Calculations on MgAl2O4 (magnesium aluminium oxide) in #227 (spinel, uniaxial-stress tension along [111]) with DFT (r2SCAN) yield a frequency of the softest non-translational phonon mode in a small supercell under 17.5% tensile strain (negative values denote imaginary modes) of 2.43 THz.

With ωB97M-V//ωB97X-D3(BJ), we obtain for the gas-phase reaction MoCp2 + Si(OH)(OSiH3)3 → MoH(OSi(OSiH3)3)Cp2 (second reactant: a molecular model of a lone silanol; surface modeled: silica) an Eckart transmission coefficient at 100 °C for the highest-energy transition state of the singlet path of 2.8, an Eckart transmission coefficient at 200 °C for the highest-energy transition state of the singlet path of 1.9, an Eckart transmission coefficient at 300 °C for the highest-energy transition state of the singlet path of 1.5 and an Eckart transmission coefficient at 400 °C for the highest-energy transition state of the singlet path of 1.4.

With r²SCAN+rVV10 on rev-vdW-DF2 geometries, we obtain for an ordered monolayer of the amine C12H27N (R-NH2 → RNH2*, R = dodecyl) on pristine Au(111) (surface density 4.58 molecules per nm², 1 in each cell) (remark: not checked against measurements; without the herringbone reconstruction) a SAM formation energy per molecule vs the unfunctionalized surface and gas-phase precursor (negative if exothermic) of -1.50 eV and a work function of the bare surface of 5.25 eV.

Calculations on atomic Co incorporated interstitially in a-C:H ([H] = 36 at.%) (q = 0, cell-to-cell mean) with r²SCAN+rVV10 on r²SCAN geometries (remark: not checked against measurements; the glass is a bond-switching model; charge or spin leaves the guest in some cells; the glass settles at the lowest site, which raises the barrier; a lower path may be missing) yield a barrier to diffuse 10 Å from its lowest-energy site of 2.62 eV.

With r²SCAN+rVV10, we obtain for the reaction Si-CH3 + CH3OH → Si-OCH3 + CH4 of one molecule with one Si-CH3 bond in organosilicate glass (SiCOH) in porous form (methyl:Si = 2:3, cell formula Si27C18O45H54) (transition state for one representative 1.84 Å Si–C bond, attacked Si coordinated by 3 O and 1 C, leaving C by 3 H and 1 Si at 111°, 111° and 111° to that bond) (remark: the glass is a bond-switching model) an imag. freq. (rest of host fixed) of 1098 cm^-1, a Si(attacked)–C(leaving) distance of 2.21 Å, a distance of the molecule's oxygen atom from the attacked silicon atom of 1.84 Å, an O–H distance (O from the molecule, H the transferred atom) of 1.22 Å and a d(C_leaving–H_transferred) of 1.36 Å.

With r²SCAN+rVV10, we obtain for an O atom (in C2CoNO3; bonded to N) of the adsorbed product of the step Co(CO)3(NO) → Co(CO)2(NO)* + CO on hydroxylated m-HfO2(-111) with terminal and bridging OH coverages of 2.3 and 2.3 nm⁻² (at a coverage of 0.76/nm²) (remark: the product may have lower forms) a length of the O–N bond of 1.16 Å and a Δz above the uppermost heavy atom of the adsorbate-free surface of 1.8 Å.

With DFT (r2SCAN), we obtain for a He interstitial defect (He_i) in Ni2Al3 in #164 (at 1 bar He, assuming no compound formation) (remark: not checked against measurements) a log₁₀ c_eq (dissolved He atoms per host atom, T = 100 °C) of -30.7, a log₁₀ c_eq (dissolved He atoms per host atom, T = 400 °C) of -20.1 and a log₁₀ c_eq (dissolved He atoms per host atom, T = 800 °C) of -15.2.

Calculations on a Ga atom (bonded to 4 O at 1.81 to 1.88 Å) in a-In–Ga–Zn–O with cation ratio In:Ga:Zn = 2:3:1 (pristine, quenched model 6) with LAK on r²SCAN geometries (remark: such values missed their lab check; a learned potential made the glass) yield a ⁷¹Ga NMR quadrupolar coupling parameter C_Q of 10.5 MHz.